Computed values

Within DFT-PBEsol, HfMoAs in #157 is found to have a density of states within about 0.4 eV of the Fermi level of 0.425 states/eV per atom. La2InGe in #38 was studied in DFT-PBEsol, where its density of states within about 0.4 eV of the Fermi level equals 0.900 states/eV per atom.